First-principles data

| Formula | Symmetry | Functional | Result |
|---|---|---|---|
| O23Pb8Ti8 | Pm | r²SCAN+U | nearest-neighbour bond length d(Ti–O) 1.75 angstrom; nearest-neighbour bond length d(Pb–O) 2.47 angstrom |
| Ga2LaRh2Sc | P-3m1 | r²SCAN | n(La 5d) per atom summed over filled states 2.1; occupied La 5d band center relative to the Fermi level -1.86 eV; n(La 4f) per atom summed over filled states 0.1; occupied La 4f band center relative to the Fermi level -1.47 eV; n(Sc 3d) per atom summed over filled states 1.8; occupied Sc 3d band center relative to the Fermi level -2.61 eV |
| Nb3Zr | Cmcm | r²SCAN | interband ε_2 at 3 eV 17; interband ε_2 at 5 eV 15 |
| Mg23RuY6 | Fm-3m | r²SCAN | n(Y 4d) per atom summed over filled states 2.4; occupied Y 4d band center relative to the Fermi level -1.41 eV; n(Ru 4d) per atom summed over filled states 7.5; occupied Ru 4d band center relative to the Fermi level -2.19 eV |
| Ta6Mo5Ir | Immm | r²SCAN | σ_abs/V for a small spherical nanoparticle in water at λ = 400–700 nm 11 μm²/μm³; σ_abs/V for a small spherical nanoparticle in water at λ = 700–1350 nm 4.6 μm²/μm³ |
| CrSn3Br2Cl6 | C2/m | r²SCAN+U+rVV10 | nearest-neighbour bond length d(Cr–Cl) 2.40 angstrom; nearest-neighbour bond length d(Sn–Cl) 2.82 angstrom; nearest-neighbour bond length d(Sn–Br) 2.94 angstrom |
| RuTa4W3 | Pmmm | r²SCAN | modulus of rigidity 115 GPa; modulus of elasticity 301 GPa; Poisson's ratio σ 0.31; mass per unit volume 17.3 g cm⁻³; hydrostatic bulk modulus 264 GPa; elastic anisotropy (universal index) 0.11 |
| O5PaTlV | C2/c | r²SCAN | net spin moment 0.12 μB per atom |
| Ge2IrLa5N | Cmc21 | r²SCAN | net spin moment 0.07 μB per atom |
| triclinic hilgardite (Ca2B5O9Cl·H2O) | P1 | HSE06 | theoretical E_g^dir 7.07 eV; theoretical fundamental gap including spin–orbit effects 6.92 eV |
| Au2MgZr | P4/mmm | r²SCAN | EFG V_zz (Mg) 0.28 ×10²¹ V/m²; electric field gradient asymmetry η at the magnesium nucleus 0.00; Mg quadrupolar coupling constant C_Q (absolute value) 1.34 MHz; frequency of the uppermost Mg NQR line 0.402 MHz; EFG V_zz (Zr) 1.29 ×10²¹ V/m²; electric field gradient asymmetry η at the zirconium nucleus 0.00 |
| Fe3GaV | Cmcm | r²SCAN | net spin moment 1.19 μB per atom |